Calculations on La2Pt6As (space group #12) with r2SCAN yield an absorptive part of the interband relative permittivity at 0.5 eV of 56, an absorptive part of the interband relative permittivity at 0.75 eV of 48, an absorptive part of the interband relative permittivity at 1 eV of 42, an absorptive part of the interband relative permittivity at 1.25 eV of 34, an absorptive part of the interband relative permittivity at 1.5 eV of 26 and an absorptive part of the interband relative permittivity at 2 eV of 19.